First-principles data

formula & symmetry & method & −Re(ε)/Im(ε) at a wavelength of 350 nm & reflectivity R(λ = 350 nm) [%] & polarised reflectance contrast ΔR at 350 nm [points] \\
\hline
trigonal SbTe & P-3m1, trigonal & r2SCAN+rVV10 & 1.77 & 76 & 6 \\